Simulation summary

Nb₈Fe (Fmmm, no. 69) was studied in PBEsol+SOC, where its density of states N(E) averaged over approximately EF ± 0.2 eV equals 0.985 states/eV per atom.